Calculated properties

Ce-substituted ZrO2 (monoclinic, P21/c) with a Ce cation fraction of 6.25% (stress-free, one quasi-random Zr30Ce2O64 cell) was studied in HSE06 on r²SCAN+rVV10 geometries (remark: not checked against measurements), where its relative energy with respect to the ferroelectric Pca2_1 phase equals -49.5 meV per formula unit.
Zn-substituted m-phase ZrO2 (P21/c) with a Zn cation fraction of 3.12% and a compensating O-vacancy fraction of 1.56% (stress-free, one quasi-random Zr31ZnO63 cell) was studied in PBEsol (remark: not checked against measurements), where its relative energy with respect to the ferroelectric Pca2_1 phase equals -51.9 meV per formula unit.
tetragonal (P42/nmc) ZrO2 with Pb on 6.25% of the cation sites and compensating vacancies on 3.12% of the O sites (stress-free, one quasi-random Zr30Pb2O62 cell) was studied in PBEsol (remark: the same calculation in r2SCAN+rVV10 missed its lab check), where its relative energy with respect to the ferroelectric Pca2_1 phase equals 9.0 meV per formula unit.
(Gd,Ti):Hf0.5Zr0.5O2, tetragonal P42/nmc, 12.5% Gd plus 6.25% Ti cation-site substitution with compensating vacancies on 3.12% of O sites (stress-free, one quasi-random Hf13Zr13Gd4Ti2O62 cell) was studied in PBEsol (remark: the same calculation in r2SCAN+rVV10 missed its lab check; the polar phase is strongly distorted; the tetragonal cell is distorted, and is tetragonal only on average), where its relative energy with respect to the ferroelectric Pca2_1 phase equals -21.5 meV per formula unit.
Within HSE06 on r²SCAN+rVV10 geometries, antipolar orthorhombic (Pbca) ZrO2 with La on 12.5% of the cation sites and compensating vacancies on 3.12% of the O sites, with the dopants filling adjacent cation planes in turn, normal to the polar phase's b axis (stress-free, Zr28La4O62 cell) (remark: not checked against measurements) is found to have a relative energy with respect to the ferroelectric Pca2_1 phase of -2.2 meV per formula unit.
monoclinic (P21/c) ZrO2 with Ba on 6.25% of the cation sites and compensating vacancies on 3.12% of the O sites (stress-free, one quasi-random Zr30Ba2O62 cell) was studied in r2SCAN (remark: not checked against measurements), where its relative energy with respect to the ferroelectric Pca2_1 phase equals -23.2 meV per formula unit.
antipolar orthorhombic (Pbca) HfO2 with Er on 12.5% of the cation sites and compensating vacancies on 3.12% of the O sites (stress-free, one quasi-random Hf28Er4O62 cell) was studied in LDA (remark: not checked against measurements), where its relative energy with respect to the ferroelectric Pca2_1 phase equals -3.0 meV per formula unit.
Within HSE06 on r²SCAN+rVV10 geometries, aluminum- and tantalum-codoped HfO2, space group Pbcn (No. 60), cation-site fractions 3.12% Al and 3.12% Ta (stress-free, one quasi-random Hf30AlTaO64 cell) (remark: not checked against measurements) is found to have a relative energy with respect to the ferroelectric Pca2_1 phase of -25.0 meV per formula unit.
Within LDA, Fe:HfO2 in the antipolar Pbca phase, 18.8 cation% Fe, with compensating V_O on 4.69% of O sites (stress-free, one quasi-random Hf26Fe6O61 cell) (remark: not checked against measurements) is found to have a relative energy with respect to the ferroelectric Pca2_1 phase of -11.2 meV per formula unit.
tetragonal (P42/nmc) Hf0.5Zr0.5O2 co-doped with 6.25 at.% Sc and 6.25 at.% Ta (cation basis) (stress-free, one quasi-random Hf14Zr14Sc2Ta2O64 cell) was studied in HSE06 on r²SCAN+rVV10 geometries (remark: the same calculation in r2SCAN+rVV10 missed its lab check), where its relative energy with respect to the ferroelectric Pca2_1 phase equals 54.3 meV per formula unit.
Within r2SCAN, non-polar orthorhombic (Pbcn) HfO2 with Sr on 6.25% of the cation sites and compensating vacancies on 3.12% of the O sites, with the dopants filling adjacent cation planes in turn, normal to the polar phase's b axis (stress-free, Hf30Sr2O62 cell) (remark: not checked against measurements) is found to have a relative energy with respect to the ferroelectric Pca2_1 phase of 68.3 meV per formula unit.
Si-substituted ZrO2 (monoclinic, P21/c) with a Si cation fraction of 3.12% (stress-free, one quasi-random Zr31SiO64 cell) was studied in r2SCAN (remark: not checked against measurements), where its relative energy with respect to the ferroelectric Pca2_1 phase equals -47.7 meV per formula unit.
Within LDA, In/Ta co-substituted ZrO2 (monoclinic, P21/c) with cation fractions of 3.12% and 3.12%, respectively (stress-free, one quasi-random Zr30InTaO64 cell) (remark: not checked against measurements) is found to have a relative energy with respect to the ferroelectric Pca2_1 phase of -37.0 meV per formula unit.
Zn-substituted m-phase ZrO2 (P21/c) with a Zn cation fraction of 9.38% and a compensating O-vacancy fraction of 4.69% (stress-free, one quasi-random Zr29Zn3O61 cell) was studied in r²SCAN+rVV10 (remark: not checked against measurements), where its relative energy with respect to the ferroelectric Pca2_1 phase equals -31.7 meV per formula unit.
antipolar orthorhombic (Pbca) ZrO2 with Y on 12.5% of the cation sites and compensating vacancies on 3.12% of the O sites, with the dopants filling adjacent cation planes in turn, normal to the polar phase's a axis (stress-free, Zr28Y4O62 cell) was studied in r2SCAN (remark: not checked against measurements; the polar phase is strongly distorted), where its relative energy with respect to the ferroelectric Pca2_1 phase equals -3.4 meV per formula unit.
Within LDA, non-polar orthorhombic (Pbcn) HfO2 with Sn on 18.8% of the cation sites (stress-free, one quasi-random Hf26Sn6O64 cell) (remark: not checked against measurements) is found to have a relative energy with respect to the ferroelectric Pca2_1 phase of 50.5 meV per formula unit.
Within r2SCAN, Sc/Nb co-substituted HfO2 (monoclinic, P21/c) with cation fractions of 3.12% and 3.12%, respectively (stress-free, one quasi-random Hf30ScNbO64 cell) (remark: not checked against measurements) is found to have a relative energy with respect to the ferroelectric Pca2_1 phase of -62.0 meV per formula unit.
Be-substituted m-phase HfO2 (P21/c) with a Be cation fraction of 3.12% and a compensating O-vacancy fraction of 1.56% (stress-free, one quasi-random Hf31BeO63 cell) was studied in LDA (remark: not checked against measurements), where its relative energy with respect to the ferroelectric Pca2_1 phase equals -56.3 meV per formula unit.
Within HSE06 on r²SCAN+rVV10 geometries, monoclinic (P21/c) Hf0.5Zr0.5O2 with Ni on 6.25% of the cation sites and compensating vacancies on 3.12% of the O sites (stress-free, one quasi-random Hf15Zr15Ni2O62 cell) (remark: not checked against measurements) is found to have a relative energy with respect to the ferroelectric Pca2_1 phase of -64.5 meV per formula unit.
Sn-substituted HfO2 (monoclinic, P21/c) with a Sn cation fraction of 25% (stress-free, one quasi-random Hf24Sn8O64 cell) was studied in LDA (remark: not checked against measurements), where its relative energy with respect to the ferroelectric Pca2_1 phase equals -33.2 meV per formula unit.
Within HSE06 on r²SCAN+rVV10 geometries, HfO2:Al,Sc (antipolar Pbca, Al = 6.25% of cations, Sc = 6.25% of cations, compensating V_O = 3.12% of O sites) (stress-free, one quasi-random Hf28Al2Sc2O62 cell) (remark: not checked against measurements) is found to have a relative energy with respect to the ferroelectric Pca2_1 phase of 1.5 meV per formula unit.
Within r²SCAN+rVV10, antipolar orthorhombic (Pbca) HfO2 with Ta on 12.5% of the cation sites and compensating vacancies on 3.12% of the cation sites (stress-free, one quasi-random Hf27Ta4O64 cell) (remark: not checked against measurements) is found to have a relative energy with respect to the ferroelectric Pca2_1 phase of -21.0 meV per formula unit.
Within PBEsol, Ba:ZrO2 in the antipolar Pbca phase, 3.12 cation% Ba, with compensating V_O on 1.56% of O sites (stress-free, one quasi-random Zr31BaO63 cell) (remark: not checked against measurements) is found to have a relative energy with respect to the ferroelectric Pca2_1 phase of -11.5 meV per formula unit.
Within r²SCAN+rVV10, Y:ZrO2 in the antipolar Pbca phase, 6.25 cation% Y, with compensating V_O on 1.56% of O sites (stress-free, one quasi-random Zr30Y2O63 cell) (remark: not checked against measurements) is found to have a relative energy with respect to the ferroelectric Pca2_1 phase of -8.7 meV per formula unit.